DFT results

amorphous Si3N4 with surface densities of 4.3 NH2 and 4.3 NH per nm², chlorotrimethylsilane adsorbed, 1.16 nm² supercell by HSE06-D3(BJ)//r2SCAN+rVV10 (remark: not checked against measurements; one patch of a glass that a learned potential made; the slab has a lower form) => ΔE_ads for the molecularly adsorbed state (negative = stable) -0.66 eV
amorphous Al2O3 surface bearing 7.2 OH groups per nm², tricarbonyl(trimethylenemethane)ruthenium adsorbed on a full inhibitor layer of acetic acid (bound by AcOH + OH* → C2H3O2* + H2O; 5.4 per nm²), 1.11 nm² supercell by r2SCAN+rVV10 (remark: not checked against measurements; one patch of a glass that a learned potential made; the reference layer relaxed to a lower form; the slab has a lower form) => ΔE_ads for the molecularly adsorbed state (negative = stable) -0.55 eV